Calculated properties

Task: estimate the harmonic transition-state theory on optB88-vdW//rev-vdW-DF2 result for the reaction SiH3N(CH3)2* → SiH2N(CH3)2* + H* on Si-terminated C54-TiSi2(111) precovered with 3.9 (Cp) per nm² (A = 1.82 nm²) (remark: the same calculation in rev-vdW-DF2 missed its lab check on clean surfaces' barriers; the layer has a lower arrangement that the search missed; getting through the layer probably has a higher barrier; may be too fast, as any rise to the separated fragments isn't counted).
Answer: log10 of the unblocked reaction probability per gas-surface encounter at 300 °C (no blocking by the layer) -8.3

Task: estimate the harmonic transition-state theory on rev-vdW-DF2 result for HCOOH* → COOH* + H* on Mo(321) precovered with 1.2 C6H6/nm² (A = 1.67 nm²) (remark: this method missed its lab check on clean surfaces' barriers; any barrier to entering the layer is left out).
Answer: log10 of the unblocked reaction probability per gas-surface encounter at 300 °C (no blocking by the layer) 0.0